Calculated properties

P1 S1 Y1 in Pnma, Ti_{Y} (site 2 of 2), 1 of 16 replaced; HSE06; computed ε(lowest unoccupied) − ε(highest occupied): 0.000 eV
ordered CoIn0.2Al0.8 in P4/mmm; PET-OMat-S (machine-learned potential); Voigt–Reuss–Hill shear modulus: 91.17 GPa; modulus of elasticity (Hill average): 230.5 GPa; elastic constant C11: 255.6 GPa; elastic constant C12: 110.5 GPa; elastic constant C13: 125.0 GPa; elastic constant C33: 234.6 GPa
KGeCl3 in P-1; BEEF-vdW; computed largest gap near EF: 3.786 eV; computed ε(lowest unoccupied) − ε(highest occupied): 3.786 eV
Al1 O3 Sr1 in Pm-3m; HSE06; DOS within ~0.4 eV of EF: 0.502 states/eV per atom; Voigt–Reuss–Hill shear modulus: 85.23 GPa; modulus of elasticity (Hill average): 218.6 GPa; elastic constant C11: 278.7 GPa; elastic constant C12: 111.8 GPa; elastic constant C44: 86.45 GPa
Ni2 Si1 Sr1 in Pmmn, Si_{Ni} (q = 0), 32-atom supercell, referenced to the pure elements; r²SCAN; ΔEf: 0.25 eV
(11-20) Ga1 Ni1 Ta1 surface in P-6m2, 10.3 Å thick film; PBEsol; DOS within ~0.2 eV of EF: 0.823 states/eV per atom
(101) Nb4 Si1 Zn1 surface in P4/mcc, 7.8 Å thick film; r²SCAN+SOC; electron work function: 4.02 eV
Hf2 N6 Sc1 Zr3 in C2/m; r²SCAN; formation energy: -2.00 eV atom⁻¹